Computed values

| Compound | Symmetry | System | Functional | Remark | Result |
|---|---|---|---|---|---|
| LiLaCdAs2 | No. 47 | on the lattice of LiLaCdP2 | DFT-PBEsol | - | mean nearest-neighbour (NN) spacing 2.671 angstrom; avg. 1NN shell distance (As site) 2.485 angstrom |
| AlB3N4 | No. 187 | at 1 GPa | PBE+D3(BJ) | doubtful | lattice parameter c 13.01 angstrom; relative change in volume ΔV/V0 -3.195 % |
| Cu2SbPSe6 | - | free-standing 2D crystal | DFT-PBE | - | calculated VBM–CBM gap 0.00 eV |
| IrPt3Si4 | No. 6 | - | DFT-PBE | - | D(E) averaged from about 0.2 eV below to about 0.2 eV above EF 0.246 states/eV per atom |
| Sr2RuNbO6 | No. 123 | - | DFT-r2SCAN | - | D(E) averaged from about 0.2 eV below to about 0.2 eV above EF 0.189 states/eV per atom; spin polarization near the Fermi level -78.41 %; largest atomic spin magnetic moment 0.925 μB |
| ZrTaTi2Si4 | Pmmm | - | DFT-PBEsol | - | V/N 15.4 A^3/atom |
| ordered Ga1.5Al0.5NP | No. 156 | +2% biaxial strain in the (11-20) plane, other dimensions held | DFT-PBE | - | D(E) averaged from about 0.2 eV below to about 0.2 eV above EF 0.093 states/eV per atom |
| LaScIn2O6 | No. 155 | - | DFT-PBE | doubtful: it includes the strain energy of another functional's geometry | heat of formation -2.36 eV/atom |
| BaPbTi2O6 | No. 38 | - | PET-OMat-S+D3(BJ) (machine-learned potential) | - | V/N 12.9 A^3/atom |
| KScTi2O6 | No. 38 | on the lattice of KScZr2O6 | PBE+U | - | direction-averaged hole mass mh (harmonic mean) 1.832 m_0 |
| NaCO2 | No. 14 | +1% uniaxial strain along [010], other dimensions held | DFT-PBEsol | - | mean nearest-neighbour (NN) spacing 1.537 angstrom; minimum first-shell distance around Na 2.350 angstrom; largest Na–ligand distance in the first coordination shell 2.534 angstrom |
| WVP2Cl2 | P-6m2 | - | DFT-PBE | doubtful: it includes the strain energy of another functional's geometry | heat of formation -0.01 eV/atom |
| ordered In0.75Ga0.25N | No. 6 | - | DFT-PBE | - | min. optical phonon freq. at Γ (imag. as negative) 85.76 cm-1 |
| Li2SnMoO6 | No. 148 | -1.5% biaxial strain in the (0001) plane | DFT (LDA) | - | ε⊥ (normal to the (0001) plane) 1.350 % |
| InAlO3 | No. 194 | at 4.5 GPa | DFT-PBEsol | - | a-axis length 3.232 angstrom; lattice parameter c 11.82 angstrom; calculated density 5.894 g/cm3; mean nearest-neighbour (NN) spacing 1.926 angstrom; minimum first-shell distance around O 1.866 angstrom; largest O–ligand distance in the first coordination shell 1.869 angstrom |
| cubic PbTiO3 | No. 221 | - | HSE03 | - | calculated minimum direct energy gap 2.509 eV |